Calculated properties

Within r2SCAN+rVV10, a surface O atom (bonded to 2 Al, and to Al of the adsorbate; level with the adsorbate-free surface's top heavy atom; one of 2 alike) beside the adsorbed product of the step (O)2AlCl* + H2O → (O)2Al(OH)* + HCl (earlier: AlCl3 monomer binds at O-H and loses Cl as HCl, then the grafted group loses Cl as HCl to another O-H) on hydroxylated α-Al2O3(0001), with 15.3 bridging OH per nm² (coverage 0.73 per nm²) (remark: the product may have lower forms) is found to have a shortest O-Al bond distance of 1.79 Å, a d_max(O–Al) of 1.88 Å and a d(O–Al_ads) of 1.73 Å.